With DFT (r2SCAN), we obtain for V at the Σ9 (114)[1-10] symmetric tilt grain boundary in bcc Mo (substituting on the most compressed Mo site, one solute atom per 0.84 nm²) (remark: this method missed its lab check) a segregation energy from a substitutional site in bulk Mo (negative if bound) of -0.12 eV.
Calculations on the gas-phase formation of NbCl₃F₂ and HCl from NbCl₄F and HF by protonolysis with CCSD(T)//ωB97X-D3(BJ) (remark: the same calculation in ωB97M-V missed its lab check on activation energies; its basis overbinds saddles with such heavy atoms, so the barrier is probably too low) yield an activation enthalpy at 298 K (from separated reactants, singlet path) of 4.6 kJ/mol.
With hybrid DFT (HSE06), we obtain for the complex formed by Ti substituting for Hf and a vacancy on the O sublattice in zircon-type hafnium silicate (charge +1, spin 1/2, about Cs symmetry, nucleus: O with 1 Si at 1.62 Å, 1 Ti at 2.02 Å and 1 Hf at 2.20 Å, 2.02 Å from the atom with the most spin) an isotropic ¹⁷O hyperfine coupling a of 6.07 MHz, an axial ¹⁷O hyperfine coupling b (A∥ = a + 2b) of -1.56 MHz, a net spin on the atom (in its Voronoi cell) of 0.015 electrons, a net s spin on the atom (in its PAW sphere) of -0.001 electrons and a net p spin on the atom (in its PAW sphere) of -0.001 electrons.
Calculations on inward hopping of H at the Ru (10-10) facet (the most weakly bound atom of an adsorbed layer of 10.1 H atoms/nm² (7 per cell), with the others left on the surface, from its most stable site on the surface to that up to 2.15 Å deep) with RPBE on rescaled rev-vdW-DF2 geometries (remark: not checked against measurements) yield an overall barrier (without zero-point energy) of 0.96 eV.
Calculations on the reaction Ti(N(CH3)2)3(Cp)* → Ti(CH3NCH2)(N(CH3)2)2(Cp)* + H* on Si-terminated C54-TiSi2(111) precovered with 8.8 Cl per nm² (1.82 nm² cell) with harmonic transition-state theory on RPBE//rev-vdW-DF2 (remark: the surface itself rearranges; the layer rearranges into a lower form than its reference; an adsorbed state may be short-lived; counts from the reactant's rearranged layer; may include a further rebuilding of the surface; only an estimate, as no saddle converged; may be too fast, as any rise to the separated fragments isn't counted; the reactant is unbound in this method, so this means little) yield a log10 of the forward rate constant in s⁻¹ (200 °C) of 2.1, a log10 of the forward rate constant in s⁻¹ (300 °C) of 3.8 and a log10 of the forward rate constant in s⁻¹ (400 °C) of 5.0.
With harmonic transition-state theory on optB88-vdW//rev-vdW-DF2, we obtain for NH₃* → NH₂* + H* on Rh(211) precovered with 1.7 hfac nm⁻² (1.78 nm² cell, hfac: hexafluoroacetylacetonate) (remark: the same calculation in rev-vdW-DF2 missed its lab check on clean surfaces' barriers; the layer has a lower arrangement that the search missed; the search may have missed a lower arrangement of the layer; any barrier to entering the layer is left out) a log10 of the reaction probability per collision from the gas (300 °C, if the layer doesn't block it) of 0.0.
Calculations on Co substituting for Ti in anatase titanium dioxide (charge 0, spin 1/2, about C2v symmetry) with PBEsol on HSE06 geometries (remark: a lower, rearranged state exists) yield a net spin on all the Co atoms of 0.72 electrons, a net spin on all the O atoms of 0.28 electrons and a net spin on all the Ti atoms of 0.00 electrons.
Calculations on an ordered alloy with Te substituting for 1 of 8 As atoms in gallium arsenide in F-43m (neutral Ga8As7Te cell of symmetry F-43m, in tension along [111], other stresses relaxed) with DFT (r2SCAN) yield a strain energy (at 1% tensile strain) of 0.3 meV/atom, a strain energy (at 2.5% tensile strain) of 2.9 meV/atom, a strain energy (at 5% tensile strain) of 13.9 meV/atom, a strain energy (at 7.5% tensile strain) of 33.1 meV/atom, a strain energy (at 10% tensile strain) of 59.5 meV/atom and a strain energy (at 12.5% tensile strain) of 91.5 meV/atom.
With optB88-vdW//rev-vdW-DF2, we obtain for Ir(CH₂CHCH₂)₃ on CH₂CHCH₂-precovered Ir(211) (2.2 CH₂CHCH₂/nm²) (1.82 nm² cell) (remark: the same calculation in rev-vdW-DF2 missed its lab check on clean surfaces) an adsorption energy (negative if bound) of -2.48 eV and a change in adsorption energy from the clean surface (positive if weaker) of 2.84 eV.
With RPBE on r2SCAN geometries, we obtain for one impact of a neutral 50 eV Ar atom on p(2×2) buckled-dimer model of the bare Si₀.₅Ge₀.₅(100) surface (incident along the normal, aimed at a point 0.1 Å from the highest atom, which is Ge, on a line that passes 0.09 Å from Ge at the top and 1.84 Å from Ge 1.7 Å below the top, slab at 0 K, at the moment of the greatest force on the projectile) (remark: not checked against measurements; one trajectory, not a mean) a potential energy (relative to the slab at rest and the projectile far away) of 31.76 eV.
With DFT (PBEsol), we obtain for diffusion of the pair of substitutional P and a vacancy on Si sites in bulk C11b WSi2 (remark: not checked against measurements) a migration barrier of 0.96 eV.
Calculations on an added O atom (bonded to 2 Hf at 1.95 to 2.03 Å and 1 Ti at 2.01 Å; 1.9 Å into the amorphous HfO2 from the electrode's outer plane) at interstitial O (1.9 Å into the amorphous HfO2 from the electrode's outer plane) in a stack of a-HfO₂ between two TiN(001) contacts with DFT (r2SCAN) (remark: one small model of the interface; the stack has a lower, rebuilt form; includes a wider rearrangement of the stack; atoms move off their sites) yield a Bader charge of O (ground state) of -1.30 e and a gain of electrons on the atom with a core hole (in the bands within about 1 eV of the Fermi level) of -0.01.
With r2SCAN on PBEsol geometries, we obtain for a-Ni₃₆Al₅₄C₁₀ (melt-quenched) (remark: some light atoms bonded to each other; not fully relaxed; a learned potential made the glass) a density of states at the Fermi level of 0.31 states/(eV atom).
Calculations on the etch step (*O)SiF3 + HF(g) → *OH + SiF4(g) (HF breaking the last Si-O back bond; once the site has reacted with 2 HF) on α-quartz SiO₂(10-10) with a vicinal silanol density of 7.6 nm⁻² (1.31 nm² cell) with RPBE//r2SCAN+rVV10 (remark: r2SCAN+rVV10 missed its lab check on barriers) yield an activation barrier (from the adsorbed state) of 1.49 eV, a transition-state energy (relative to the separated reactants) of 1.22 eV and a reverse barrier (from the adsorbed products) of 1.59 eV.
Calculations on Tc on Al's site in wurtzite AlN in P63mc (charge -1, spin 5/2, about C3v symmetry, nucleus: Al with 4 N at 1.84 to 1.91 Å, 3.12 Å from the atom with the most spin, mean of 6 alike) with DD-PBE0 on HSE06 geometries (remark: the isotropic part lacks core polarization) yield an isotropic ²⁷Al hyperfine coupling a of 3.40 MHz and an axial ²⁷Al hyperfine coupling b (A∥ = a + 2b) of 0.47 MHz.
With B2GP-PLYP-D3(BJ)//ωB97X-D3(BJ), we obtain for the gas-phase dissociation PH2(hmds) → PH(hmds) + H (hmds: bis(trimethylsilyl)amido) (remark: not checked against measurements) a bond dissociation energy at 0 K of 3.07 eV.
With r2SCAN molecular dynamics, we obtain for one impact of a neutral 25 eV Ar atom on initially bare monoclinic HfO2(-111), after adding 10.7 HCl per nm² (incident along the normal, on a line that passes 1.65 Å from Cl 1.4 Å below the top and 0.67 Å from H 4.0 Å below the top, slab at 0 K, depths below the host's highest atom, negative above it) (remark: one trajectory, not a mean) a depth of the projectile (at 1.2 fs) of -4.71 Å, a depth of the projectile (at 7.1 fs) of -4.06 Å, a depth of the projectile (at 13 fs) of -3.41 Å, a depth of the projectile (at 18.9 fs) of -2.76 Å, a depth of the projectile (at 24.9 fs) of -2.11 Å and a depth of the projectile (at 30.9 fs) of -1.46 Å.
Calculations on O in-diffusion at Co/Si-terminated CoSi(100) (the most weakly bound atom of an adsorbed layer of 10.3 O atoms/nm² (8 per cell), with the others left on the surface, from its most stable site up to 2.15 Å deep to that 2.15 to 4.3 Å deep) with BEEF-vdW on rescaled rev-vdW-DF2 geometries (remark: not checked against measurements; not the effective barrier, as the route passes a lower minimum that would trap the atom) yield an energy of the saddle point relative to the starting site (without zero-point energy) of 2.47 eV.
With r2SCAN+rVV10 + transition-state theory with a kT/h prefactor, we obtain for an interfacial Ge dangling bond (Si₂Ge back-bonds) at SiO₂ on unstrained Si₀.₅Ge₀.₅(001) (1.4 Å into the Si0.5Ge0.5 from interface 1, total charge 0, reaction: Ge-F + H2O → Ge-OH + HF) (remark: one path at one site in one model; not checked against measurements) a log10 of the zero-point-corrected forward rate per second (at 125 °C) of 0.4, a log10 of the zero-point-corrected forward rate per second (at 400 °C) of 5.7, a log10 of the zero-point-corrected reverse rate per second (at 125 °C) of 2.5 and a log10 of the zero-point-corrected reverse rate per second (at 400 °C) of 7.0.
With RPBE//rev-vdW-DF2, we obtain for Al(CH₃)₂Cl on Al₃Ta(110) with Al termination and an I precoverage of 5.7 per nm² (1.4 nm² cell) (remark: the same calculation in rev-vdW-DF2 missed its lab check on clean surfaces; it binds differently on the clean surface) a change in adsorption energy from the clean surface (positive if weaker) of 0.62 eV.
With r2SCAN ΔSCF on HSE06 geometries, we obtain for an O atom (bonded to 1 Al at 1.76 Å and 2 In at 2.00 to 2.15 Å; 4.5 Å from the defect's centre; 2.0 Å into the amorphous InGaZnO4 from the interface) at an O vacancy with added 2 Cl (charge +2; 1.2 Å into the amorphous InGaZnO4 from the interface) in a stack of Al₂O₃ on InGaZnO₄ (both amorphous) (remark: atoms' shifts narrowly missed their lab check; one small model of the interface; includes a wider rearrangement of the stack) a core-level O 1s binding-energy shift (relative to the same atom without the defect) of 0.82 eV.
With RPBE//rev-vdW-DF2, we obtain for Pt(CH₃)₂(CO)/Pt(111) (remark: the same calculation in rev-vdW-DF2 missed its lab check) a formation energy (against Pt(s), CH4(g), H2O(g) and H2(g)) of 3.40 eV.
With harmonic transition-state theory on optB88-vdW//rev-vdW-DF2, we obtain for *SiHF₂ → *SiHF + *F on Mo₅Si₃(110) (Si-terminated) (remark: the same calculation in rev-vdW-DF2 missed its lab check on barriers) a log10 of the forward rate constant in s⁻¹ (200 °C) of 1.6, a log10 of the forward rate constant in s⁻¹ (300 °C) of 3.6, a log10 of the forward rate constant in s⁻¹ (400 °C) of 5.0 and a log10 of the backward rate constant in s⁻¹ (300 °C, per site at unit coverages) of 8.5.
Calculations on 2H-MoS2 (P63/mmc) with Sb on 2.08% of the S sites (7.7×10²⁰ cm⁻³) (bulk layered crystal, periodic array of neutral dopants, at the undoped r2SCAN+rVV10 lattice, no spin-orbit coupling) with TASK on r2SCAN+rVV10 geometries (remark: the same calculation in HSE06 missed its lab check) yield an optical effective mass (undoped host with as many holes in rigid bands) of 0.821 m_e and a unscreened plasma energy (undoped host with as many holes in rigid bands) of 1.14 eV.